DFT results

| Formula | Case | Method | Remark | Segregation energy from a substitutional site in bulk CoSi2 (negative if bound) [eV] |
|---|---|---|---|---|
| Si-for-Co substitution at the Σ5 (310)[001] STGB of fluorite CoSi₂ | substituting on the most open Co site, one antisite atom per 0.89 nm² | r2SCAN | not checked against measurements | -0.02 |